Co3RhSb4 [P2/m]
functional: r2SCAN
mean Bader basin volume (Co): 12.7 Å³
mean Bader basin volume (Rh): 17.6 Å³
mean Bader basin volume (Sb): 20.9 Å³